Compound, Space group, Method, net magnetic moment μ [μ_B/atom]
CrFeBa2O5, P-6m2, r2SCAN+U, 0.00
delafossite AgRhO2, R-3m, DFT-r2SCAN, 0.00